Computed values

NaPtGa₂ (Cmcm, no. 63)
functional: DFT-HSE06
calculated Eg: 0.00 eV